Simulation summary

DFT (PBEsol) gives the point defect Vac_Mg[0] in MgSc5Pt4 in P4/mmm (40-atom supercell) a D(E) averaged from about 0.4 eV below to about 0.4 eV above E_F of 0.751 states/eV per atom.